We ran rev-vdW-DF2//r2SCAN+rVV10 on the reaction SiHCl3(g) → SiHCl2* + Cl* (dissociative adsorption) at neighbouring atoms of two dimers in one row (bare Si and bare Si) on hydrogen-passivated (2×1) reconstruction of the silicon (001) surface, outside the reaction site (2.36 nm² cell) (remark: not checked against measurements) and found that its E_ads of the unreacted molecule (negative = bound) is -0.42 eV and its overall reaction energy, from the separated reactants to the product is -2.59 eV.

We ran r2SCAN+rVV10 on the etch step (*O)3SiF + H2(g) → (*O)2SiHF + *OH (H2 breaking the Si-O back bond) on α-cristobalite SiO₂(101) at a single-silanol coverage of 4.9 groups/nm² (1.63 nm² cell) (remark: not checked against measurements) and found that its adsorption energy ΔE_ads of the unreacted species (more negative = more strongly bound) is -0.07 eV, its energy of the product state with respect to the non-interacting reactants is 1.42 eV and its reaction energy at the most favourable site found (product relative to separated reactants) is 0.99 eV.